First-principles data

Formula; System; Theory; Remark; Result
bare Cu(111); inhibitor layer of 1-hexene (bound by BuCHCH2 → C6H11* + ½ H2), 1.48 nm² cell; RPBE//r²SCAN+rVV10; "r2SCAN+rVV10 missed its lab check on layers' densities and losses; the full layer is unfavourable at 200 °C and 100 Pa"; saturation coverage, until sites run out or further molecules gain over 0.5 eV less than the first 2.7 molecules per nm²
bare (110) face of molybdenum; inhibitor layer of FC6H4NH2 (bound by FC6H4NH2 → C6H5NF* + ½ H2), 1.54 nm² cell; r²SCAN+rVV10; "this method missed its lab check on layers' densities and losses; the full layer is bonded otherwise than a lone molecule"; saturation coverage, until sites run out or further molecules gain over 2.0 eV less than the first 2.6 molecules per nm²
amorphous Si3N4 with 4.3 NH2 and 4.3 NH per nm²; inhibitor layer of benzaldehyde (bound by benzaldehyde + H* → C7H7O*), 1.16 nm² cell; ωB97M-V//r²SCAN+rVV10; "r2SCAN+rVV10 missed its lab check on layers' densities and losses; one patch of a glass that a learned potential made; the slab has a lower form; this layer may not form"; saturation coverage, until sites run out or further molecules gain over 0.5 eV less than the first 4.3 molecules per nm²
amorphous HfO2 with 6.7 OH/nm²; inhibitor layer of diethyl sulfide (bound by Et2S → Et2S*), 1.19 nm² cell; rev-vdW-DF2//r²SCAN+rVV10; "r2SCAN+rVV10 missed its lab check on layers' densities and losses; one patch of a glass that a learned potential made; this layer may not form"; saturation coverage, until sites run out or further molecules gain over 0.5 eV less than the first 2.5 molecules per nm²
bare TiN(100) slab; inhibitor layer of benzotriazole (bound by benzotriazole → C6H4N3* + ½ H2), 1.78 nm² cell; optB88-vdW//r²SCAN+rVV10; "r2SCAN+rVV10 missed its lab check on layers' densities and losses; its electronic state is in doubt"; saturation coverage, until sites run out or further molecules gain over 1.3 eV less than the first 5.0 molecules per nm²
amorphous Al2O3 with 7.2 OH/nm²; inhibitor layer of tris(dimethylamino)(methyl)silane (bound by SiMe(NMe2)3 + H* → SiC5H15N2* + C2H7N), 1.11 nm² cell; rev-vdW-DF2//r²SCAN+rVV10; "r2SCAN+rVV10 missed its lab check on layers' densities and losses; one patch of a glass that a learned potential made; the full layer is bonded otherwise than a lone molecule; the slab has a lower form"; saturation coverage, until sites run out or further molecules gain over 0.7 eV less than the first 1.8 molecules per nm²
SiOCH model surface of methylated a-SiO2 (2.8 Si-CH3/nm², 1.4 OH/nm²); inhibitor layer of CF3COOH (bound by CF3COOH + OH* → C2O2F3* + H2O), 1.45 nm² cell; optB88-vdW//r²SCAN+rVV10; "r2SCAN+rVV10 missed its lab check on layers' densities and losses; another form might fill its gaps; one patch of a glass that a learned potential made; the slab may have a lower form; this layer may not form"; saturation coverage, until sites run out or further molecules gain over 0.5 eV less than the first 0.7 molecules per nm²
hydroxylated monoclinic ZrO2(-111) with 4.5 bridging OH nm⁻²; inhibitor layer of trimethoxy(propyl)silane (bound by Si(nPr)(OMe)3 + H* → SiC5H13O2* + CH4O), 1.33 nm² cell; optB88-vdW//r²SCAN+rVV10; "r2SCAN+rVV10 missed its lab check on layers' densities and losses; sensitive to the site"; saturation coverage, until sites run out or further molecules gain over 1.0 eV less than the first 2.3 molecules per nm²
bare (110) face of tungsten; inhibitor layer of bis(dimethylamino)dimethylsilane (bound by SiMe2(NMe2)2 → SiC4H12N* + C2H6N*), 1.48 nm² cell; RPBE//r²SCAN+rVV10; r2SCAN+rVV10 missed its lab check on layers' densities and losses; saturation coverage, until sites run out or further molecules gain over 1.4 eV less than the first 1.3 molecules per nm²
amorphous Ta2O5 with 4.7 OH per nm²; inhibitor layer of aniline (bound by aniline + OH* → C6H6N* + H2O), 1.27 nm² cell; rev-vdW-DF2//r²SCAN+rVV10; "r2SCAN+rVV10 missed its lab check on layers' densities and losses; one patch of a glass that a learned potential made; the full layer is unfavourable at 200 °C and 100 Pa; the slab has a lower form"; saturation coverage, until sites run out or further molecules gain over 0.5 eV less than the first 3.9 molecules per nm²
bare Ru(0001); inhibitor layer of butylphosphonic acid (bound by BuPO3H2 → PC4H10O3* + ½ H2), 1.57 nm² cell; RPBE//r²SCAN+rVV10; r2SCAN+rVV10 missed its lab check on layers' densities and losses; saturation coverage, until sites run out or further molecules gain over 1.7 eV less than the first 4.4 molecules per nm²
dimerized Si(100)-(2×1) slab bearing one OH per dimer along one side of the row and one H per dimer along the other; inhibitor layer of (dimethylamino)trimethylsilane (bound by SiMe3(NMe2) + H* → SiC3H9* + C2H7N), 1.18 nm² cell; rev-vdW-DF2//r²SCAN+rVV10; r2SCAN+rVV10 missed its lab check on layers' densities and losses; saturation coverage, until sites run out or further molecules gain over 0.5 eV less than the first 3.4 molecules per nm²
bare (111) face of platinum; inhibitor layer of bis(dimethylamino)dimethylsilane (bound by SiMe2(NMe2)2 → SiC6H17N2* + ½ H2), 1.67 nm² cell; optB88-vdW//r²SCAN+rVV10; "r2SCAN+rVV10 missed its lab check on layers' densities and losses; another form might fill its gaps"; saturation coverage, until sites run out or further molecules gain over 1.2 eV less than the first 1.2 molecules per nm²
amorphous TiO2 with 4.1 OH/nm²; inhibitor layer of butanethiol (bound by BuSH + OH* → C4H9S* + H2O), 1.46 nm² cell; optB88-vdW//r²SCAN+rVV10; "r2SCAN+rVV10 missed its lab check on layers' densities and losses; one patch of a glass that a learned potential made; the full layer is unfavourable at 200 °C and 100 Pa"; saturation coverage, until sites run out or further molecules gain over 0.6 eV less than the first 2.7 molecules per nm²